With r²SCAN, we obtain for Sr3Si5 (space group P-62m) a ρ × λ (worst axis) of 38.3 ×10⁻¹⁶ Ω m².

Calculations on Cu3LaY (space group Cmcm) with r²SCAN yield a ρ × λ (worst axis) of 22.9 ×10⁻¹⁶ Ω m².

With r²SCAN, we obtain for BiCHf2 (space group P6_3/mmc) a ρ × λ (worst axis) of 33.0 ×10⁻¹⁶ Ω m².

With r²SCAN, we obtain for Ni4RhZn5 (space group P4/mmm) a ρ × λ (worst axis) of 20.3 ×10⁻¹⁶ Ω m².

Calculations on InPdTh (space group P-62m) with r²SCAN yield a ρ × λ (worst axis) of 35.4 ×10⁻¹⁶ Ω m².

Calculations on Co4Sc5Si10 (space group P4/mbm) with r²SCAN yield a ρ × λ (worst axis) of 45.5 ×10⁻¹⁶ Ω m².

With r2SCAN+rVV10, we obtain for AgBi4La2Rh (space group P-4m2) a ρ × λ (worst axis) of 52.1 ×10⁻¹⁶ Ω m².

Calculations on YCuGa2Al (space group I-4m2) with r²SCAN yield a ρ × λ (worst axis) of 33.2 ×10⁻¹⁶ Ω m².

Calculations on Ag4AuF (space group P4/mmm) with r²SCAN yield a ρ × λ (worst axis) of 62.7 ×10⁻¹⁶ Ω m².

With r²SCAN, we obtain for ordered Y2Ga0.5Al0.5 (space group C2/c) a ρ × λ (worst axis) of 41.9 ×10⁻¹⁶ Ω m² and a charge-current spin polarization P_j of -12 %.

With r²SCAN, we obtain for PdRhSn4 (space group P4/mmm) a ρ × λ (worst axis) of 15.1 ×10⁻¹⁶ Ω m².

Calculations on CaCu4Sb2 (space group R-3m) with r²SCAN yield a ρ × λ (worst axis) of 27.7 ×10⁻¹⁶ Ω m².

With r²SCAN, we obtain for YScGa (space group Pnma) a ρ × λ (worst axis) of 48.8 ×10⁻¹⁶ Ω m² and a charge-current spin polarization P_j of 36 %.

Calculations on Ag12GaSn3 (space group P4/mmm) with r²SCAN yield a ρ × λ (worst axis) of 12.5 ×10⁻¹⁶ Ω m².

With r²SCAN, we obtain for B4MnTi3 (space group Pmmm) a ρ × λ (worst axis) of 38.5 ×10⁻¹⁶ Ω m².

Calculations on TcAl4 (space group Cm) with r²SCAN yield a ρ × λ (worst axis) of 45.8 ×10⁻¹⁶ Ω m².

With r²SCAN, we obtain for ClLa5Sn3 (space group P6_3/mcm) a ρ × λ (worst axis) of 110 ×10⁻¹⁶ Ω m² and a charge-current spin polarization P_j of 93 %.

With r²SCAN, we obtain for Al2FeNi5 (space group Pbam) a ρ × λ (worst axis) of 20.4 ×10⁻¹⁶ Ω m² and a charge-current spin polarization P_j of 44 %.

Calculations on LaAu8Al2 (space group P-1) with r²SCAN yield a ρ × λ (worst axis) of 21.4 ×10⁻¹⁶ Ω m².

Calculations on La8Zn2Ge (space group C2/m) with r²SCAN yield a ρ × λ (worst axis) of 32.6 ×10⁻¹⁶ Ω m².

Calculations on KNa9Tl3 (space group C2/m) with r²SCAN yield a ρ × λ (worst axis) of 34.0 ×10⁻¹⁶ Ω m² and a charge-current spin polarization P_j of 19 %.

With r²SCAN, we obtain for Ag4Ga2Mg3 (space group C2/m) a ρ × λ (worst axis) of 14.6 ×10⁻¹⁶ Ω m².

Calculations on PPtSc (space group P-6m2) with r²SCAN yield a ρ × λ (worst axis) of 17.9 ×10⁻¹⁶ Ω m².

Calculations on CaYPt (space group Pnma) with r²SCAN yield a ρ × λ (worst axis) of 33.8 ×10⁻¹⁶ Ω m².

Calculations on Co10HfSc (space group Pmmm) with r²SCAN yield a ρ × λ (worst axis) of 13.1 ×10⁻¹⁶ Ω m² and a charge-current spin polarization P_j of 58 %.

With r²SCAN, we obtain for Ba2Pd4GaAs3 (space group P-4m2) a ρ × λ (worst axis) of 42.1 ×10⁻¹⁶ Ω m².

Calculations on Pd12Cu6Te (space group R-3) with r²SCAN yield a ρ × λ (worst axis) of 16.9 ×10⁻¹⁶ Ω m².

With r2SCAN+rVV10, we obtain for CaSc4Te6 (space group Cmcm) a ρ × λ (worst axis) of 271 ×10⁻¹⁶ Ω m².

With r²SCAN, we obtain for IrMg5Rh4 (space group P4/mmm) a ρ × λ (worst axis) of 9.57 ×10⁻¹⁶ Ω m².

With r²SCAN, we obtain for ordered Zr0.25Ti0.75Zn (space group P4/mmm) a ρ × λ (worst axis) of 69.4 ×10⁻¹⁶ Ω m².

With r²SCAN, we obtain for Ru4Sc3Th (space group R-3m) a ρ × λ (worst axis) of 17.5 ×10⁻¹⁶ Ω m².

Calculations on BaMgRhZn2 (space group P4/mmm) with r²SCAN yield a ρ × λ (worst axis) of 17.3 ×10⁻¹⁶ Ω m².